Simulation summary

| Formula | Symmetry | Case | Theory | Remark | Result |
|---|---|---|---|---|---|
| Ir2RhSc | P4/mmm | - | PBEsol+DMFT | - | maximum long-time d-shell magnetic moment in the paramagnetic phase 0.060 Bohr magnetons; max. d-shell μ_inst 1.236 Bohr magnetons; QP mass enhancement 1.035 |
| ScPdGa5 | P4/mmm | - | PBEsol+DMFT | - | maximum long-time d-shell magnetic moment in the paramagnetic phase 0.000 Bohr magnetons; max. d-shell μ_inst 0.769 Bohr magnetons; QP mass enhancement 1.003 |
| L10 PtFe | - | - | PBEsol+DMFT | - | maximum long-time d-shell magnetic moment in the paramagnetic phase 2.670 Bohr magnetons; max. d-shell μ_inst 2.872 Bohr magnetons |
| Hf2VNbN4 | P3m1 | - | PBEsol+DMFT | - | maximum long-time d-shell magnetic moment in the paramagnetic phase 0.304 Bohr magnetons; max. d-shell μ_inst 1.762 Bohr magnetons; QP mass enhancement 1.212 |
| SnFeCo2 | P4/mmm | - | PBEsol+DMFT | - | maximum long-time d-shell magnetic moment in the paramagnetic phase 2.615 Bohr magnetons; max. d-shell μ_inst 2.790 Bohr magnetons |
| Nb2Cu3O8 | P-1 | - | PBEsol+DMFT | not the ground state | maximum long-time d-shell magnetic moment in the paramagnetic phase 0.926 Bohr magnetons; max. d-shell μ_inst 0.978 Bohr magnetons |
| Mo2PtReS8 | P-6m2 | - | PBEsol+DMFT | - | maximum long-time d-shell magnetic moment in the paramagnetic phase 0.025 Bohr magnetons; max. d-shell μ_inst 1.744 Bohr magnetons; QP mass enhancement 1.004 |
| 3R-MoSe2 | - | +0.75% uniaxial strain along [11-20] | PBEsol+DMFT | - | maximum long-time d-shell magnetic moment in the paramagnetic phase 0.036 Bohr magnetons; max. d-shell μ_inst 1.758 Bohr magnetons |
| WTi2Al | P42/mmc | on the lattice of WMo2Al | PBEsol+DMFT | - | maximum long-time d-shell magnetic moment in the paramagnetic phase 0.248 Bohr magnetons; max. d-shell μ_inst 1.646 Bohr magnetons; QP mass enhancement 1.205 |
| ZnMn3S2Te2 | Pm | - | PBEsol+DMFT | - | maximum long-time d-shell magnetic moment in the paramagnetic phase 4.825 Bohr magnetons; max. d-shell μ_inst 4.843 Bohr magnetons |
| RhCo4 | I4/m | +2% biaxial strain in the (001) plane, other dimensions held | PBEsol+DMFT | - | maximum long-time d-shell magnetic moment in the paramagnetic phase 1.021 Bohr magnetons; max. d-shell μ_inst 1.721 Bohr magnetons; QP mass enhancement 2.727 |
| NiS2 | P-3m1 | - | PBEsol+DMFT | - | maximum long-time d-shell magnetic moment in the paramagnetic phase 0.056 Bohr magnetons; max. d-shell μ_inst 1.035 Bohr magnetons; QP mass enhancement 1.104 |
| ScNi2Si | P63/mmc | - | PBEsol+DMFT | - | maximum long-time d-shell magnetic moment in the paramagnetic phase 0.043 Bohr magnetons; max. d-shell μ_inst 0.989 Bohr magnetons; QP mass enhancement 1.103 |
| Ti2HfScC4 | P2/m | - | PBEsol+DMFT | - | maximum long-time d-shell magnetic moment in the paramagnetic phase 0.012 Bohr magnetons; max. d-shell μ_inst 1.445 Bohr magnetons; QP mass enhancement 1.016 |
| 1T-NbTe2 | P-3m1 | - | PBEsol+DMFT | - | maximum long-time d-shell magnetic moment in the paramagnetic phase 0.216 Bohr magnetons; max. d-shell μ_inst 1.784 Bohr magnetons; QP mass enhancement 1.164 |
| ordered Ta0.75Nb0.25 | Fm-3m | - | PBEsol+DMFT | - | maximum long-time d-shell magnetic moment in the paramagnetic phase 0.136 Bohr magnetons; max. d-shell μ_inst 1.733 Bohr magnetons; QP mass enhancement 1.030 |
| MgMn3SeSTe2 | Pm | on the lattice of MgCd3SeSTe2 | PBEsol+DMFT | - | maximum long-time d-shell magnetic moment in the paramagnetic phase 4.847 Bohr magnetons; max. d-shell μ_inst 4.863 Bohr magnetons |
| TiSc4O4 | I4/m | - | PBEsol+DMFT | - | maximum long-time d-shell magnetic moment in the paramagnetic phase 0.388 Bohr magnetons; max. d-shell μ_inst 1.585 Bohr magnetons; QP mass enhancement 1.170 |
| RuTaLiGe | F-43m | - | PBEsol+DMFT | - | maximum long-time d-shell magnetic moment in the paramagnetic phase 0.000 Bohr magnetons; max. d-shell μ_inst 1.462 Bohr magnetons |
| RhRuSr2Si2 | P-4m2 | - | PBEsol+DMFT | - | maximum long-time d-shell magnetic moment in the paramagnetic phase 0.073 Bohr magnetons; max. d-shell μ_inst 1.385 Bohr magnetons; QP mass enhancement 1.031 |
| TiAuAl | P-6m2 | - | PBEsol+DMFT | - | maximum long-time d-shell magnetic moment in the paramagnetic phase 0.367 Bohr magnetons; max. d-shell μ_inst 1.694 Bohr magnetons; QP mass enhancement 1.323 |
| TiNiCoAl | F-43m | - | PBEsol+DMFT | - | maximum long-time d-shell magnetic moment in the paramagnetic phase 0.384 Bohr magnetons; max. d-shell μ_inst 1.592 Bohr magnetons; QP mass enhancement 1.522 |
| SnGaMn | I4mm | - | PBEsol+DMFT | not the ground state | maximum long-time d-shell magnetic moment in the paramagnetic phase 1.590 Bohr magnetons; max. d-shell μ_inst 2.471 Bohr magnetons; QP mass enhancement 3.127 |
| Cr3Si-type SnMo3 | - | - | PBEsol+DMFT | - | maximum long-time d-shell magnetic moment in the paramagnetic phase 0.072 Bohr magnetons; max. d-shell μ_inst 1.768 Bohr magnetons; QP mass enhancement 1.120 |
| Re2NbZr | P4/mmm | +3.38% shear strain between [100] and [001] | PBEsol+DMFT | - | maximum long-time d-shell magnetic moment in the paramagnetic phase 0.044 Bohr magnetons; max. d-shell μ_inst 1.689 Bohr magnetons; QP mass enhancement 1.008 |
| B11 TiAg | P4/nmm | +2.4% uniaxial strain along [110] | PBEsol+DMFT | - | maximum long-time d-shell magnetic moment in the paramagnetic phase 0.021 Bohr magnetons; max. d-shell μ_inst 1.674 Bohr magnetons; QP mass enhancement 1.129 |
| BiCuO4 | I-4 | - | PBEsol+DMFT | - | maximum long-time d-shell magnetic moment in the paramagnetic phase 0.000 Bohr magnetons; max. d-shell μ_inst 0.822 Bohr magnetons |
| SnInNi | Ima2 | - | PBEsol+DMFT | - | maximum long-time d-shell magnetic moment in the paramagnetic phase 0.061 Bohr magnetons; max. d-shell μ_inst 0.972 Bohr magnetons; QP mass enhancement 1.164 |
| NiCoRuW | Pmmm | - | PBEsol+DMFT | - | maximum long-time d-shell magnetic moment in the paramagnetic phase 0.416 Bohr magnetons; max. d-shell μ_inst 1.504 Bohr magnetons; QP mass enhancement 1.572 |
| V3Si | P4/mmm | - | PBEsol+DMFT | - | maximum long-time d-shell magnetic moment in the paramagnetic phase 0.238 Bohr magnetons; max. d-shell μ_inst 1.884 Bohr magnetons; QP mass enhancement 1.282 |
| Ba2CuAuO4 | P4/mmm | -3% biaxial strain in the (100) plane, other dimensions held | PBEsol+DMFT | - | maximum long-time d-shell magnetic moment in the paramagnetic phase 0.089 Bohr magnetons; max. d-shell μ_inst 0.743 Bohr magnetons; QP mass enhancement 1.026 |
| Fe2Pb2OS2F2 | I4/mmm | at 2 GPa | PBEsol+DMFT | - | maximum long-time d-shell magnetic moment in the paramagnetic phase 3.767 Bohr magnetons; max. d-shell μ_inst 3.802 Bohr magnetons |